Computed values

GGA-PBEsol predicts that CsSr2BiO5 in Immm has an effective mass of electrons of 0.53 m_0. DFT-LDA predicts that Bi2S2ICl in P3m1 has an effective mass of electrons of 0.48 m_0. HSE06+D3(BJ) predicts that C₇H₅Br₂NO₂ in P1̄ (-3% uniaxial strain along [001], other dimensions held) (remark: doubtful) has an effective mass of electrons of 4.72 m_0. r²SCAN gives YbFCl in P4/nmm (at 12 GPa) (remark: doubtful: two programs disagree under PBEsol) an effective mass of electrons of 0.44 m_0. r2SCAN-L predicts that ordered Mg₀.₂₅Hg₀.₂₅Zn₀.₅Te in Ama2 has an effective mass of electrons of 0.10 m_0. PBEsol+D3(BJ) gives ZnSnO3 in R32 an effective mass of electrons of 0.18 m_0. GGA-PBEsol predicts that Sr₂GeO₂Te₂ in C2/m (at 1.5 GPa) has an effective mass of electrons of 1.53 m_0. vdW-DF predicts that NaLiZnO₂ in P3m1 (-2.4% uniaxial strain along [0001]) has an effective mass of electrons of 0.28 m_0. r²SCAN gives KAgC2N2 in R-3m an effective mass of electrons of 0.80 m_0. rVV10 gives C₆H₁₂N₂O₈ in P1̄ (at 2 GPa) (remark: doubtful) an effective mass of electrons of 4.03 m_0. MN15-L predicts that stannic sulfide in Fd3̄m (at 2 GPa) has an effective mass of electrons of 0.38 m_0. MS-B86bl gives C₆H₂I₄ in P2₁/c an effective mass of electrons of 1.16 m_0.